bare monoclinic HfO2(001), In atom (bonded to 3 C, and to O of the surface) of intact adsorbed InMe3, coverage 0.95 per nm²; PBEsol ΔSCF on r2SCAN+rVV10 geometries (remark: its lab check passed, but had no case like this; the surface is metastable, as it has a lower form; its calibration, in a metal, may not carry over); core-level In 3d5/2 binding energy (from the vacuum level of the adsorbate-free surface, calibrated to one measured line): 450.12 eV
dissociation of adsorbed SiH2I2 into adsorbed SiHI2 and H on Cl-covered, Si-terminated tetragonal WSi2(112) (8.0 Cl nm⁻²), slab area 1.24 × 10⁻¹⁴ cm² per cell; harmonic transition-state theory on RPBE//rev-vdW-DF2 (remark: the layer has a lower arrangement that the search missed; the surface itself rearranges; counts from the reactant's rearranged layer; the top may be too high, as its layer is in a higher form than the reactant's; may include a further rebuilding of the surface; no saddle was found on the path); log10 of the reaction probability per collision from the gas (300 °C, if the layer doesn't block it): -23.9